DFT results

Compound	Space group	System	Functional	Remark	Work function φ [eV]
rhombohedral Ni3Ge2	R-3m	(0001)-oriented surface, thickness t = 6.1 Å	GGA-PBEsol	-	4.8
orthorhombic In2Pd	Fddd	(010)-oriented surface, thickness t = 9.8 Å	BEEF-vdW	-	4.3
tetragonal InZnLa2	P4/mmm	(110)-oriented surface, thickness t = 5.3 Å	rev-vdW-DF2	doubtful: the cells may differ in a second way, such as a distortion that only some of them made, so their differences needn't come from the stated change	3.1
NbIrIn	P-62m	(10-10) surface, 20.0 Å film	HSE	-	4.4
tetragonal TiZr3N4	I4/mmm	(100)-oriented surface, thickness t = 9.0 Å	r²SCAN	-	2.0
orthorhombic indium bismuthide	Pmmn	(010)-oriented surface, thickness t = 8.5 Å	HSE	doubtful	4.5
LaNiRuGe2	I-4m2	(100) surface, 10.2 Å film	HISS	-	3.7
UAs	Fm-3m	(001) surface, 17.1 Å film	GGA-PBEsol	-	3.7
MnRh5In4	P4/mmm	(110) surface, 6.7 Å film	optB88-vdW	-	4.6
PtNi5	P4/mmm	(110) surface, 7.3 Å film	r²SCAN+rVV10	-	5.1
rhombohedral Zn2Au4LaMg	R-3m	(10-10)-oriented surface, thickness t = 6.4 Å	GGA-PBEsol	-	3.9
cubic ZnIrTaMg	F-43m	(110)-oriented surface, thickness t = 13.3 Å	HSE	-	4.3
tetragonal PtMgBaGe2	I-4m2	(100)-oriented surface, thickness t = 6.6 Å	SG4	-	3.3
tetragonal Ir2Sc3Mg	P4/mmm	(110)-oriented surface, thickness t = 8.8 Å	r²SCAN+SOC	-	3.8
ZrIrAs	Imm2	(100) surface, 6.2 Å film	r²SCAN	-	4.2
rhombohedral Al3Ag2	R-3m	(10-11)-oriented surface, thickness t = 5.1 Å	GGA-PBEsol	-	4.3